DFT results

At the r2SCAN+D4 level, In2GaPAs2 (Cm) (-2% (001) biaxial strain) shows an E(ε) − E(0) of 7.588 meV/atom and a mean in-plane stress (negative in compression) of -2.447 GPa.
According to PBE, MgLaLuO4 (I4mm) has a calculated direct band gap of 3.022 eV.
According to MACE-MPA-0 (machine-learned potential), SiC (silicon carbide) (P-6m2) has an elastic stiffness constant C44 of 80.58 GPa.
At the PBE level, Hf2ZrBC2 (P3m1) (under uniaxial strain of -1% in the [0001] direction) shows an average volume per atom of 13 Å^3/atom.